Calculated properties

## bilayer of PtSSe (Se-Pt-S from the bottom) on H-MoTe2 midway between AbA BcA and AbA CaB stacking, sites lettered from the bottom, anions in capitals, strained to a common lattice
optB86b-vdW results
remark: not checked against measurements
Δφ (electrostatic potential in vacuum, above minus below): -861.3 mV

## 6-layer MoS₂ (stacking AbA, CaC, AbA, BcB, CaC, AbA), sites lettered from the bottom, anions in capitals
HSE06-D3(BJ) on r2SCAN+rVV10 geometries results
remark: not checked against measurements
Δφ (electrostatic potential in vacuum, above minus below): -154.8 mV
OOP 2D polarization (positive when pointing up): -1.371 pC/m

## antiparallel bilayer of CdI₂-type CaBr₂ with AbC AcB stacking, sites lettered from the bottom, anions in capitals
rev-vdW-DF2 results
remark: not checked against measurements
Δφ (electrostatic potential in vacuum, above minus below): -34.3 mV
rigid-layer shear mode frequency: 14.9 1/cm
layer-breathing mode (LBM) frequency for rigid layers: 28.7 1/cm
ΔV (electrostatic potential averaged over atomic sites, top layer − bottom layer): -33.0 mV

## SnSSe on HfSe₂ with the Se plane at the interface (Se-Sn-S upward), midway between AbC AbC and AbC BcA stacking, sites lettered from the bottom, anions in capitals, strained to a common lattice
HSE06-D3(BJ) on r2SCAN+rVV10 geometries results
remark: not checked against measurements
Δφ (electrostatic potential in vacuum, above minus below): -330.9 mV

## bilayer of GaSe-type GaInSe2 (Se-Ga-In-Se from the bottom) on SnSe2 in AbC CbbC stacking, sites lettered from the bottom, anions in capitals, strained to a common lattice
optB86b-vdW results
remark: not checked against measurements
Δφ (electrostatic potential in vacuum, above minus below): -142.6 mV

## an antiparallel bilayer of CdI2-type PbCl2 in AbC AcB stacking, sites lettered from the bottom, anions in capitals
HSE06-D3(BJ) on r2SCAN+rVV10 geometries results
remark: not checked against measurements
Δφ (electrostatic potential in vacuum, above minus below): -100.5 mV

## HfSSe-on-ZrS₂ bilayer, AbC CbA stacked, with the HfSSe layer ordered Se-Hf-S upward, sites lettered from the bottom, anions in capitals, strained to a common lattice
optB86b-vdW results
remark: not checked against measurements
Δφ (electrostatic potential in vacuum, above minus below): 101.5 mV

## 2L GaSe in the parallel AbbA BccB structure, under a vertical pressure of 4 GPa, sites lettered from the bottom, anions in capitals
rev-vdW-DF2 results
remark: not checked against measurements
Δφ (electrostatic potential in vacuum, above minus below): -50.8 mV
rigid-layer shear mode frequency: 24.4 1/cm
layer-breathing mode (LBM) frequency for rigid layers: 44.6 1/cm
ΔV (electrostatic potential averaged over atomic sites, top layer − bottom layer): -53.0 mV

## ZrSSe (Se-Zr-S from the bottom) on GaSe bilayer with the GaSe layer on AbbA and the ZrSSe layer on CaB sites, sites lettered from the bottom, anions in capitals, strained to a common lattice
rev-vdW-DF2 results
remark: not checked against measurements
Δφ (electrostatic potential in vacuum, above minus below): 56.0 mV
rigid-layer shear mode frequency: 12.4 1/cm
layer-breathing mode (LBM) frequency for rigid layers: 28.9 1/cm

## bilayer of CdI₂-type ZnBr₂ on PtSe₂ with parallel layers in AbC/BcA stacking, sites lettered from the bottom, anions in capitals, strained to a common lattice
rev-vdW-DF2 results
remark: not checked against measurements
Δφ (electrostatic potential in vacuum, above minus below): 165.9 mV
rigid-layer shear mode frequency: 14.0 1/cm
layer-breathing mode (LBM) frequency for rigid layers: 27.3 1/cm

## bilayer of BiTeI (Te-Bi-I from the bottom) midway between AbC AcB and AbC BaC stacking, sites lettered from the bottom, anions in capitals
optB86b-vdW results
remark: not checked against measurements
Δφ (electrostatic potential in vacuum, above minus below): -768.7 mV

## antiparallel two-layer stack with SnSe₂ below, MgBr₂ above and atomic planes ordered AbC AcB from the bottom up, sites lettered from the bottom, anions in capitals, strained to a common lattice
optB86b-vdW results
remark: not checked against measurements
Δφ (electrostatic potential in vacuum, above minus below): 147.4 mV
rigid-layer shear mode frequency: 14.2 1/cm
layer-breathing mode (LBM) frequency for rigid layers: 28.9 1/cm

## bilayer of boron phosphide on WSSe (Se-W-S from the bottom) in AbA Ab stacking, sites lettered from the bottom, anions in capitals, strained to a common lattice
rev-vdW-DF2 results
remark: not checked against measurements
Δφ (electrostatic potential in vacuum, above minus below): -642.9 mV

## α-In₂Se₃-like Al₂Se₃ homobilayer in AcBbA BcCaB registry (bottom layer tetrahedral side up, top layer tetrahedral side down), sites lettered from the bottom, anions in capitals
rev-vdW-DF2 results
remark: not checked against measurements
Δφ (electrostatic potential in vacuum, above minus below): 3.7 mV
rigid-layer shear mode frequency: 13.2 1/cm
layer-breathing mode (LBM) frequency for rigid layers: 26.0 1/cm
ΔV (electrostatic potential averaged over atomic sites, top layer − bottom layer): 0.9 mV

## parallel (P) GaSe-type AlSe on SnS₂, stacked AbC BccB from bottom to top, sites lettered from the bottom, anions in capitals, strained to a common lattice
rev-vdW-DF2 results
remark: not checked against measurements
Δφ (electrostatic potential in vacuum, above minus below): 146.7 mV
rigid-layer shear mode frequency: 17.0 1/cm
layer-breathing mode (LBM) frequency for rigid layers: 32.5 1/cm

## bilayer of GaSe-type Ga2SSe (S-Ga-Ga-Se from the bottom) on SnS2 in AbC BccB stacking, sites lettered from the bottom, anions in capitals, strained to a common lattice
optB86b-vdW results
remark: not checked against measurements
Δφ (electrostatic potential in vacuum, above minus below): 317.8 mV
rigid-layer shear mode frequency: 16.4 1/cm
layer-breathing mode (LBM) frequency for rigid layers: 30.8 1/cm

## 6-layer WSe₂ multilayer with the stacking sequence AbA CaC AbA CaC AbA BcB, sites lettered from the bottom, anions in capitals
HSE06-D3(BJ) on r2SCAN+rVV10 geometries results
remark: not checked against measurements
Δφ (electrostatic potential in vacuum, above minus below): -46.5 mV
OOP 2D polarization (positive when pointing up): -0.412 pC/m

## bilayer of GaSe-type Ga2SSe (Se-Ga-Ga-S from the bottom) on PtSe2 midway between AbC AccA and AbC BaaB stacking, sites lettered from the bottom, anions in capitals, strained to a common lattice
HSE06-D3(BJ) on r2SCAN+rVV10 geometries results
remark: not checked against measurements; rough at this method's coarser settings
Δφ (electrostatic potential in vacuum, above minus below): -106.2 mV

## SnSSe (S-Sn-Se upward) on SnS₂, AbC CaB stacked heterobilayer, sites lettered from the bottom, anions in capitals, strained to a common lattice
optB86b-vdW results
remark: not checked against measurements
Δφ (electrostatic potential in vacuum, above minus below): 324.4 mV